Simulation summary

compound	case	functional	partial charge on Ba from IAO population analysis [e]	intrinsic atomic orbital charge on the glycinate ligand [e]	IAO charge per coordinated H2O (avg.) [e]	net atomic charge of the most positive H from IAO population analysis [e]
aqueous species Ba(C2H4NO2)(H2O)8⁺	capped square antiprismatic, singlet, ligand bound by 1 carboxyl O; ligand, in any protonation state: glycinate	ωB97M-V/SMD//B3LYP-D4 with no outer waters	1.82	-0.73	-0.01	0.422